Q: What does r2SCAN give for monoclinic ordered Sc<sub>2</sub>Hf<sub>0.5</sub>Ti<sub>1.5</sub>Ir<sub>3</sub> (No. 8)?
A: The electronic density of states near the Fermi level (within about 0.4 eV) is 0.387 states/eV per atom and the mixing energy relative to Sc<sub>2</sub>Hf<sub>2</sub>Ir<sub>3</sub> and Sc<sub>2</sub>Ti<sub>2</sub>Ir<sub>3</sub> in the R-3m structure is 7.694 meV atom⁻¹.

Q: What does r2SCAN give for a zirconium atom occupying a tantalum lattice site (site 1 of 3) in trigonal MoTaC<sub>2</sub> (No. 143) (sublattice concentration 1/9)?
A: The unit-cell parameter a is 5.270 Å, the c is 5.873 Å, the ⟨d<sub>NN</sub>⟩ (dopant site, 6-fold coordination) is 2.259 Å and the relative variation of the volume per atom is 0.970 %.

Q: What does r2SCAN give for a neutral aluminum antisite on the platinum site in rhombohedral Al<sub>4</sub>NiPtCo<sub>2</sub> (No. 166) (32-atom supercell) (remark: doubtful)?
A: The net spin magnetization integrated over the cell is 9.412 μB.

Task: estimate the optPBE-vdW result for tetragonal Cu<sub>2</sub>Pd<sub>5</sub>Sb (No. 139).
Answer: electronic density of states near the Fermi level (within about 0.2 eV) 0.440 states/eV per atom